Be$_{2}$GeSiN$_{4}$ (#82) / the study of doping limits (r²SCAN, against HSE06's band edges) / n-type doping limit below the conduction band minimum: 1.28 eV / E$_{F}$ − E$_{V}$ at the p-type doping limit: 1.38 eV / larger of the doping-limit offsets E$_{C}$ − E$_{lim}$(n) and E$_{lim}$(p) − E$_{V}$: 1.38 eV
ThCd$_{3}$(30-31) slab (#194) / r²SCAN (remark: perhaps lowered by a distortion) / specific surface energy: 0.99 J m-2
Ba$_{2}$MnTiO$_{6}$ (#166) / r²SCAN / net magnetization: 0.00 Bohr magnetons per atom
nickel oxyhydroxide (NiO(OH)) (#8) / r²SCAN+U+rVV10 / shear modulus: 51 GPa / Young's modulus: 133 GPa
BaCu$_{2}$Ge (#59) / r²SCAN / calculated density: 6.42 g cm⁻³ / energy above the convex hull of competing phases: 60 meV/atom / cohesive energy: 3.73 eV atom⁻¹ / DOS(E$_{F}$): 0.25 per eV per atom
SrCa$_{5}$Pb$_{2}$Br$_{16}$ (#8) / HSEsol / net magnetization: 0.00 Bohr magnetons per atom
V$_{48}$N$_{30}$F (#148), no spin / r²SCAN / calculated E$_{gap}$: 0.00 eV
Ca$_{2}$Ni$_{6}$SiC (#166) / r²SCAN / formation energy from the elements: -0.30 eV atom⁻¹